First-principles data

C₁₆H₁₉BrN₂O₂ in P2₁, no. 4
functional: r2SCAN+rVV10
E_form: -0.2 eV atom⁻¹